Computed values

PBEsol on HSE06 geometries run on quartz (SiO2) (space group P3_221), Ga_Si–Zr_Si pair, charge 0, spin 1/2, about C1 symmetry, nucleus: Si with 4 O at 1.61 to 1.63 Å, 3.21 Å from the atom with the most spin (remark: HSE06, which gave the structure, may spread the hole too far; the isotropic part lacks core polarization) finished: isotropic HFCC of ²⁹Si = 0.68 MHz, A_dip(²⁹Si) (A∥ = A_iso + 2A_dip) = -0.36 MHz
r²SCAN on HSE06 geometries run on 4H-SiC (space group P6_3mc), Mo_Si defect, 4H polytype, charge -1, spin 3/2, on the quasi-cubic site of Si, about Cs symmetry, nucleus: Si with 4 C at 1.83 to 1.89 Å, 3.12 Å from the atom with the most spin, mean of 2 alike (remark: the isotropic part lacks core polarization) finished: isotropic HFCC of ²⁹Si = -14.4 MHz, A_dip(²⁹Si) (A∥ = A_iso + 2A_dip) = -0.91 MHz
r²SCAN on HSE06 geometries run on sinoite (Si2N2O), N_O–N_O pair, charge -1, spin 1/2, about Cs symmetry, nucleus: Si with 1 O at 1.62 Å and 3 N at 1.72 Å, 4.17 Å from the atom with the most spin, mean of 2 alike (remark: this charge is never the stable one; the isotropic part lacks core polarization) finished: isotropic HFCC of ²⁹Si = -5.09 MHz, A_dip(²⁹Si) (A∥ = A_iso + 2A_dip) = -0.69 MHz
DD-PBE0 on HSE06 geometries run on diamond cubic Si (space group Fd-3m), Ga_Si–Mn_i pair, charge +1, spin 5/2, about C3v symmetry, nucleus: Si with 4 Si at 2.34 to 2.42 Å and 1 Mn at 2.52 Å, 2.52 Å from the atom with the most spin, mean of 3 alike (remark: the isotropic part lacks core polarization) finished: isotropic HFCC of ²⁹Si = 4.00 MHz, A_dip(²⁹Si) (A∥ = A_iso + 2A_dip) = 0.95 MHz
HSE06 run on zircon-type HfSiO4, F_O–H_i pair, charge +1, spin 1/2, about C1 symmetry, nucleus: Si with 3 O at 1.60 to 1.61 Å and 1 F at 1.70 Å, 1.98 Å from the atom with the most spin (remark: this charge is never the stable one; the isotropic part lacks core polarization) finished: isotropic HFCC of ²⁹Si = 23.2 MHz, A_dip(²⁹Si) (A∥ = A_iso + 2A_dip) = -3.52 MHz
HSE06 run on zinc-blende SiGe (space group F-43m), Zn on Si's site, an ordered alloy, charge -1, spin 1/2, about Cs symmetry, nucleus: Si with 4 Ge at 2.40 to 2.41 Å, 6.08 Å from the atom with the most spin (remark: probably depends on the cell's size; the isotropic part lacks core polarization) finished: isotropic HFCC of ²⁹Si = -7.83 MHz, A_dip(²⁹Si) (A∥ = A_iso + 2A_dip) = -3.68 MHz
PBEsol on HSE06 geometries run on beta-Si3N4 (space group P6_3/m), C_N–Si_N pair, charge -1, spin 1/2, on the N site with 3 Si at a mean 1.73 Å and the N site with 3 Si at a mean 1.73 Å, about C1 symmetry, nucleus: Si with 4 N at 1.69 to 1.74 Å, 3.05 Å from the atom with the most spin (remark: this charge is never the stable one; the isotropic part lacks core polarization) finished: isotropic HFCC of ²⁹Si = -54.8 MHz, A_dip(²⁹Si) (A∥ = A_iso + 2A_dip) = -1.99 MHz